{"formula": "Br1 F2 H1 Pb1", "sg": "P2_1/m, monoclinic", "xc": "r2SCAN", "electron effective mass along b [m0]": 0.51, "electron effective mass me* at 3° from c [m0]": 0.54, "effective mass of electrons at an angle of 3° to the normal of the (100) plane [m0]": 0.71}